Zn2SnGeAs4 (space group Fmm2, #42)
functional: PET-OMat-S (machine-learned potential)
V/N: 25 Å³/atom